Simulation summary

Q: What does DFT (PBEsol) give for Zn substituting for Al in Rh3Ga2Al2 in R-3m (1 in 8)?
A: The DOS within ~0.4 eV of E_F is 0.424 states/eV per atom.

Task: estimate the SevenNet-l3i5 (machine-learned potential) result for Ti4TaAl5 in P4/mmm.
Answer: formation energy -0.40 eV atom⁻¹